Calculated properties

HSE06 on r2SCAN geometries run on amorphous gallium zinc oxide with an atomic Ga:Zn ratio of 5:1, Ga atom (bonded to 4 O; 3.12 Å from the defect) (the lower in coupling of 2 such) at an O vacancy holding one H (charge -1; as H on metal; the missing O was bonded to 2 Ga and 1 Zn; nearest metals Ga at 1.6 Å, Ga at 1.6 Å, Zn at 2.3 Å, Ga at 2.9 Å and Ga at 3.1 Å) (remark: such values missed their lab check; a learned potential made the glass; metals trap two of the electrons) finished: nuclear quadrupole coupling constant C_Q of ⁷¹Ga = -10.9 MHz
LDA on r2SCAN+rVV10 geometries run on polar Pca2_1 Hf0.5Zr0.5O2(001) slab between the (110) faces of two tungsten electrodes shorted together, 8 cation planes thick, ordered alloy, bcc W strained to fit the film, abrupt single-domain model, polarization counted from cubic fluorite, with 1/2 O added for each outermost cation at its top interface, at the top electrode (remark: the same calculation in r2SCAN+rVV10 missed its lab check; includes any change in the interface's bonding) finished: electron barrier with polarization pointing away from the electrode minus that with it pointing toward the electrode = 0.12 eV
DD-PBE0 on HSE06 geometries run on 4H-carborundum, B–P complex (B_C–P_C), 4H polytype, charge +1, spin 1/2, on the quasi-cubic site of C and the quasi-cubic site of C, about C1 symmetry, nucleus: P with 4 Si at 2.15 to 2.17 Å, part of the defect, 3.02 Å from the atom with the most spin finished: N↑ − N↓ in the atom's Voronoi cell = 0.084 electrons
r2SCAN with half a core hole run on amorphous mixed oxide of indium, gallium and zinc in the atomic proportions 2:2:1, O atom (neighbours Ga at 1.91 Å (which has 5 O), Zn at 2.08 Å (4 O), In at 2.16 Å (6 O), In at 2.17 Å (6 O)), defect-free, melt-quenched sample 7, broadened by 1 eV, energy scale aligned to the experimental peak of ZnO (remark: not checked against measurements; a learned potential made the glass) finished: maximum cross-section σ_max of the 1st of 2 O K-edge absorption peaks = 1.16 Mb, X-ray absorption cross-section σ at the 2nd of 2 O K-edge peaks = 1.05 Mb
transition-state theory on HSE06-D3(BJ)//r2SCAN+rVV10 run on H-terminated Si(110) except at the reaction site, reaction Ge2H6(g) → Ge2H5* + H* (dissociative adsorption) at two top atoms that face each other across a trough (bare Si and bare Si), surface supercell of 1.25 nm² (remark: r2SCAN+rVV10 missed its lab check on barriers; a barrierless path may exist) finished: common logarithm of the barrier-crossing frequency per free site, in s⁻¹, from the gas at 1 Torr and 400 °C = 4.2, common logarithm of the barrier-crossing frequency per free site, in s⁻¹, from the gas at 1 Torr and 600 °C = 3.6, common logarithm of the barrier-crossing frequency per free site, in s⁻¹, from the gas at 1 Torr and 800 °C = 3.2, common logarithm of the barrier-crossing frequency per free site, in s⁻¹, from the gas at 1 Torr and 1000 °C = 3.0, log10 k (s⁻¹) for barrier crossing from the adsorbed state, 400 °C = 11.9, log10 k (s⁻¹) for barrier crossing from the adsorbed state, 600 °C = 12.0
harmonic transition-state theory on optB88-vdW//rev-vdW-DF2 run on the reaction ZrCp2* → Zr(Cp)* + (Cp)* on Al-terminated D023-ZrAl3(110) (remark: the same calculation in rev-vdW-DF2 missed its lab check on barriers; the saddle is mainly another motion than the bond's breaking) finished: base-10 logarithm of the forward reaction rate constant in s⁻¹ at 200 °C = 10.3, base-10 logarithm of the forward reaction rate constant in s⁻¹ at 300 °C = 10.8, base-10 logarithm of the forward reaction rate constant in s⁻¹ at 400 °C = 11.1, log10 of the reverse rate constant in s⁻¹ at 300 °C, per site at unit coverages = 6.1
r²SCAN run on V_N + F near the Al2SiO5/GaN(0001) interface, 1.5 Å into the GaN from its (0001) gallium-face interface with Al2SiO5 (interface 1) (remark: one site in one model; its depth differs with its charge; the same calculation in HSE06 missed its lab check) finished: +2/0 trap level above the GaN valence band edge = 1.64 eV
RPBE ΔSCF on r2SCAN+rVV10 geometries run on bare cubic TaN(100), distorted, N atom (in C12H30N4W; bonded to 2 C and W, and to Ta of the surface) of reacted W(NtBu)2(NMe2)2 (split into C10H24N3W (on N and Ta) and C2H6N (on Ta)), coverage 0.65 per nm² (remark: its lab check passed, but had no case like this; the thin slab distorts; the surface is metastable, as it has a lower form; the slab is probably too thin, so it may be 0.4 eV off; other products may be lower) finished: binding energy of the N 1s photoemission line (zero at the Fermi level, calibrated using one measured line) = 398.75 eV, N 1s CLS relative to the substrate component = 0.30 eV